Calculated properties

| Crystal | Space group | Case | Method | Remark | Result |
|---|---|---|---|---|---|
| AgPAsN | I212121 | - | GGA-PBEsol | - | density of states within about 0.2 eV of the Fermi energy 0.063 states/eV per atom |
| Sc2RuPd | Fm-3m | using the Sc2RuNi cell parameters | DFT-LDA | - | density of states within about 0.2 eV of the Fermi energy 0.368 states/eV per atom; mean Fermi velocity ⟨vF⟩ 4.958 10⁵ m/s |
| Mn4S3Se | P3m1 | - | r²SCAN | - | total magnetic moment per atom 2.5 μ_B/atom |
| wakefieldite (YVO4) | - | - | MGGAC | doubtful | direction-averaged hole mass mh (harmonic mean) 4.252 m0 |
| MgHg3Se3Te | Amm2 | - | GGA-PBEsol | without LO-TO splitting | ω_max(Γ) 250 cm⁻¹ |
| TiCuSiP | P4/nmm | - | PBEsol+DMFT | - | maximum PM-phase persistent d-shell moment 0.000 μB; largest instantaneous d-electron local moment 1.616 μB; effective mass enhancement 1.088 |
| Ti3Mo4 | I4/mmm | - | r²SCAN | - | unit cell dimension a 3.142 Å; lattice parameter c 22.65 Å; crystal density 7.834 g/cm³; mean nearest-neighbour (NN) spacing 2.703 Å; min. Mo–1NN distance 2.674 Å; longest Mo–neighbour distance in the first coordination sphere 3.319 Å |
| In3Se3S | R-3m | - | r²SCAN | - | incompressibility 55 GPa |
| HfZrVS6 | R3 | - | rVV10 | - | enthalpy of formation -1.4 eV per atom |
| AuPd2CuSn2 | P3m1 | - | rMS-RPBEl | - | density of states within about 0.2 eV of the Fermi energy 0.302 states/eV per atom |
| In4AlN4As | R3m | uniaxial strain ∥ [0001]: -2.4% | HSE | - | calculated band-gap energy 0.0 eV |
| Y3CoZn2 | P4/mmm | - | r²SCAN | - | total magnetic moment per atom 0.1 μ_B/atom |